Simulation summary

formula; system; method; remark; electronic dielectric constant along a; high-frequency dielectric constant along b; high-frequency relative permittivity parallel to the c axis
(001) MgO/ZnO superlattice in the rock-salt structure; repeated bilayers of 2 and 1 cation planes, free of stress, I4/mmm symmetry, pseudocubic axes chosen so that a ≤ b; PBEsol; the same calculation in PBEsol on the r2SCAN+rVV10 structure missed its lab check; 3.88; 3.88; 3.78